When ScInN2 [P3m1] is calculated with r²SCAN, the unit-cell parameter a is 3.553 Å, the lattice parameter c is 5.493 Å, the ρ is 5.193 g/cm^3, the nearest-neighbor distance averaged over all atoms is 2.123 Å, the smallest first-neighbour distance of indium is 2.158 Å and the maximum distance from In to its first-shell neighbors is 2.185 Å. When monoclinic indium(II) selenide [C2/m, monoclinic] (+3.38% shear strain between [010] and [100]) is calculated with HSE06+D3(BJ), the calculated electronic band gap is 1.4 eV. In the lab, unstrained InSe (phase not stated) shows a band gap of 1.26 eV. We ran GGA-PBEsol on monoclinic Zn₂As₃Br [C2/c, monoclinic] and found that its bulk modulus is 47 GPa. We ran PET-OMat-S (machine-learned potential) on orthorhombic CaAlSi [Cmcm, orthorhombic] and found that its lowest zone-center optical phonon frequency (negative if imaginary) is 143.3 1/cm. We ran r²SCAN on tetragonal Nb₂Ni [I4/mcm, tetragonal] (+0.8% biaxial strain in the (100) plane) and found that its atomic volume is 16 Å3/atom. We ran HSE06+D3(BJ) on rhombohedral Zn₂SiGeSe₆ [R3, rhombohedral] (remark: without LO-TO splitting) and found that its highest optical phonon frequency at Γ is 383 1/cm. When monoclinic SnSi₃Ge₆ [Cm, monoclinic] (at 2 GPa) is calculated with GFN1-xTB (tight binding), the atomic volume is 24 Å3/atom. We ran r²SCAN on tetragonal YPt₂Cu [I4/mmm, tetragonal] and found that its density of electronic states g(E) within roughly 0.2 eV on either side of the Fermi level is 0.300 states/eV per atom, its mean carrier speed at the Fermi energy is 7.012 10⁵ m/s, its ħω_p (directional average) is 5.055 eV, its ab-plane unscreened plasma frequency is 5.074 eV, its Drude plasma energy ħω_p along the c axis is 5.017 eV and its direction-averaged resistivity scaling figure of merit (ρ0λ) is 14.91 10⁻¹⁶ Ω m².